Calculated properties

Crystal  Method  Result
gas-phase ligand exchange Hf(N(CH3)2)4 + AlI3 → Hf(N(CH3)2)3I + Al(N(CH3)2)I2  ωB97X-D3(BJ)  Hf-N distance (reacting bond in the first reactant) 2.05 Å; Hf-N Mayer bond order (reacting bond in the first reactant) 1.04; Hirshfeld charge on the Hf in the first reactant 0.70 e; Al-I distance (reacting bond in the second reactant) 2.43 Å; Al-I Mayer bond order (reacting bond in the second reactant) 1.29; Hirshfeld charge on the Al in the second reactant 0.35 e
gas-phase ligand exchange Hf(N(CH3)2)4 + Al(CH3)2Cl → Hf(N(CH3)2)3Cl + Al(N(CH3)2)(CH3)2  ωB97X-D3(BJ)  Hf-N distance (reacting bond in the first reactant) 2.05 Å; Hf-N Mayer bond order (reacting bond in the first reactant) 1.04; Hirshfeld charge on the Hf in the first reactant 0.70 e; Al-Cl distance (reacting bond in the second reactant) 2.11 Å; Al-Cl Mayer bond order (reacting bond in the second reactant) 1.14; Hirshfeld charge on the Al in the second reactant 0.58 e